DFT results

| Crystal | Space group | System | Theory | Remark | Result |
|---|---|---|---|---|---|
| monoclinic ZrO<sub>2</sub> | - | substitutional Hf on the Zr site neighboring substitutional Ti on the Zr site | DFT (r2SCAN) | - | E<sub>bind</sub> (Hf<sub>Zr</sub><sup>0</sup> + Ti<sub>Zr</sub><sup>0</sup> → (Hf<sub>Zr</sub>-Ti<sub>Zr</sub>)<sup>0</sup>, positive if bound) 0.00 eV; E<sub>bind</sub> (Hf<sub>Zr</sub><sup>0</sup> + Ti<sub>Zr</sub><sup>1-</sup> → (Hf<sub>Zr</sub>-Ti<sub>Zr</sub>)<sup>1-</sup>, positive if bound) 0.00 eV; E<sub>bind</sub> (Hf<sub>Zr</sub><sup>0</sup> + Ti<sub>Zr</sub><sup>2-</sup> → (Hf<sub>Zr</sub>-Ti<sub>Zr</sub>)<sup>2-</sup>, positive if bound) 0.01 eV |
| HfZrO4 | Pc | Si on Hf's site next to W on Hf's site, an ordered alloy | hybrid DFT (HSE06) | some electrons of Si_Hf–W_Hf(-3) may be the host's own; some electrons of Si_Hf(-2) may be the host's own | E<sub>bind</sub> (Si<sub>Hf</sub><sup>2-</sup> + W<sub>Hf</sub><sup>1-</sup> → (Si<sub>Hf</sub>-W<sub>Hf</sub>)<sup>3-</sup>, positive if bound) 0.20 eV |
| theta-Al<sub>2</sub>O<sub>3</sub> | - | substitutional Hf on the Al site neighboring substitutional Hf on the Al site | DFT (r2SCAN) | the host may rearrange around Hf_Al–Hf_Al(-1) | E<sub>bind</sub> (Hf<sub>Al</sub><sup>1-</sup> + Hf<sub>Al</sub><sup>0</sup> → (Hf<sub>Al</sub>-Hf<sub>Al</sub>)<sup>1-</sup>, positive if bound) 0.93 eV |
| wurtzite AlN | P6<sub>3</sub>mc | substitutional B on the Al site neighboring substitutional Sc on the Al site | hybrid DFT (HSE06) | - | E<sub>bind</sub> (p-type limit, E<sub>F</sub> = E<sub>v</sub>, positive if bound) 0.42 eV; E<sub>bind</sub> (E<sub>F</sub> = E<sub>v</sub> + E<sub>g</sub>/2, positive if bound) 0.13 eV; E<sub>bind</sub> (n-type limit, E<sub>F</sub> = E<sub>c</sub>, positive if bound) 0.20 eV; E<sub>bind</sub> (neutral pair from neutral constituents, positive if bound) 0.13 eV |
| 4H-SiC | - | C-on-Si antisite defect neighboring interstitial N | hybrid DFT (HSE06) | the host may rearrange around C_Si–N_i(+3); C_Si–N_i can rearrange into a lower defect; N_i can rearrange into a lower defect | E<sub>bind</sub> (C<sub>Si</sub><sup>0</sup> + N<sub>i</sub><sup>2+</sup> + h⁺ → (C<sub>Si</sub>-N<sub>i</sub>)<sup>3+</sup>, positive if bound) 3.60 eV |
| o-HfO<sub>2</sub> | Pca2<sub>1</sub> | hafnium–oxygen divacancy | PBE0 | v_Hf–v_O(-6) may not be converged; v_Hf(-4) may not be converged; v_Hf can rearrange into a lower defect | E<sub>bind</sub> (V<sub>Hf</sub><sup>4-</sup> + V<sub>O</sub><sup>2-</sup> → (V<sub>Hf</sub>-V<sub>O</sub>)<sup>6-</sup>, positive if bound) -0.47 eV |
| β-Si<sub>3</sub>N<sub>4</sub> | - | substitutional B on the Si site neighboring a Si-on-N antisite defect | hybrid DFT (HSE06) | B_Si–Si_N(-2) can rearrange into a lower defect; B_Si–Si_N can rearrange into a lower defect | E<sub>bind</sub> (n-type limit, E<sub>F</sub> = E<sub>c</sub>, positive if bound) 0.21 eV |
| c-Si | - | substitutional Pt impurity neighboring the Si self-interstitial | hybrid DFT (HSE06) | Pt_Si–Si_i(0) has rearranged away from the named sites | E<sub>bind</sub> (E<sub>F</sub> = E<sub>v</sub> + E<sub>g</sub>/2, positive if bound) 3.65 eV; E<sub>bind</sub> (n-type limit, E<sub>F</sub> = E<sub>c</sub>, positive if bound) 3.47 eV; E<sub>bind</sub> (neutral pair from neutral constituents, positive if bound) 3.81 eV |
| zinc blende SiGe | - | substitutional C on the Si site neighboring interstitial H, compositionally ordered alloy | hybrid DFT (HSE06) | C_Si–H_i(-1) can rearrange into a lower defect; C_Si–H_i can rearrange into a lower defect; C_Si(0) can rearrange into a lower defect | E<sub>bind</sub> (C<sub>Si</sub><sup>0</sup> + H<sub>i</sub><sup>1-</sup> → (C<sub>Si</sub>-H<sub>i</sub>)<sup>1-</sup>, positive if bound) 0.82 eV |
| B4 ZnO | - | substitutional N on the O site neighboring substitutional N on the O site | hybrid DFT (HSE06) | the host may rearrange around N_O–N_O(+3); the host may rearrange around N_O(+3) | E<sub>bind</sub> (N<sub>O</sub><sup>0</sup> + N<sub>O</sub><sup>3+</sup> → (N<sub>O</sub>-N<sub>O</sub>)<sup>3+</sup>, positive if bound) 3.73 eV |
| cubic In<sub>2</sub>O<sub>3</sub> | - | substitutional F on the O site neighboring a vacancy on the In sublattice | hybrid DFT (HSE06) | - | E<sub>bind</sub> (F<sub>O</sub><sup>1+</sup> + V<sub>In</sub><sup>3-</sup> → (F<sub>O</sub>-V<sub>In</sub>)<sup>2-</sup>, positive if bound) 1.68 eV |
| InGaZnO4 | P2/m | Al on Zn's site next to Ga on Zn's site, an ordered alloy | hybrid DFT (HSE06) | - | E<sub>bind</sub> (p-type limit, E<sub>F</sub> = E<sub>v</sub>, positive if bound) -0.42 eV; E<sub>bind</sub> (E<sub>F</sub> = E<sub>v</sub> + E<sub>g</sub>/2, positive if bound) -0.42 eV; E<sub>bind</sub> (n-type limit, E<sub>F</sub> = E<sub>c</sub>, positive if bound) -0.42 eV; E<sub>bind</sub> (neutral pair from neutral constituents, positive if bound) -0.42 eV |
| quartz (SiO<sub>2</sub>) | P3<sub>2</sub>21 | substitutional Hf on the Si site neighboring substitutional S on the O site | PBE0 | the host may rearrange around Hf_Si–S_O(+2); S_O(+2) may not be converged; the host may rearrange around S_O(+2) | E<sub>bind</sub> (Hf<sub>Si</sub><sup>0</sup> + S<sub>O</sub><sup>2+</sup> → (Hf<sub>Si</sub>-S<sub>O</sub>)<sup>2+</sup>, positive if bound) 1.73 eV |
| hexagonal La2O3 | P-3m1 | Si on La's site next to a vacancy of La | DFT (r2SCAN) | the host may rearrange around Si_La–v_La(-4); Si_La–v_La(-4) may not be converged; Si_La–v_La can rearrange into a lower defect | E<sub>bind</sub> (Si<sub>La</sub><sup>1-</sup> + V<sub>La</sub><sup>3-</sup> → (Si<sub>La</sub>-V<sub>La</sub>)<sup>4-</sup>, positive if bound) 0.20 eV |
| zinc blende GaAs | F-43m | substitutional B on the Ga site neighboring a vacancy on the As sublattice | hybrid DFT (HSE06) | the host may rearrange around B_Ga–v_As(-1); B_Ga–v_As can rearrange into a lower defect; v_As can rearrange into a lower defect | E<sub>bind</sub> (B<sub>Ga</sub><sup>0</sup> + V<sub>As</sub><sup>1-</sup> → (B<sub>Ga</sub>-V<sub>As</sub>)<sup>1-</sup>, positive if bound) -0.29 eV |
| α-GaN | - | substitutional As on the N site neighboring substitutional Zn on the Ga site | DFT (r2SCAN) | As_N–Zn_Ga can rearrange into a lower defect | E<sub>bind</sub> (As<sub>N</sub><sup>1+</sup> + Zn<sub>Ga</sub><sup>0</sup> → (As<sub>N</sub>-Zn<sub>Ga</sub>)<sup>1+</sup>, positive if bound) 1.03 eV; E<sub>bind</sub> (As<sub>N</sub><sup>1+</sup> + Zn<sub>Ga</sub><sup>1-</sup> → (As<sub>N</sub>-Zn<sub>Ga</sub>)<sup>0</sup>, positive if bound) 1.10 eV; E<sub>bind</sub> (As<sub>N</sub><sup>0</sup> + Zn<sub>Ga</sub><sup>1-</sup> → (As<sub>N</sub>-Zn<sub>Ga</sub>)<sup>1-</sup>, positive if bound) 0.13 eV |